{"formula": "TaNbAs2", "sg": "#7", "xc": "HSE06", "remark": "doubtful: it includes the strain energy of another functional's geometry", "energy of mixing from NbAs and TaAs in the I41md structure [meV/atom]": -2.240}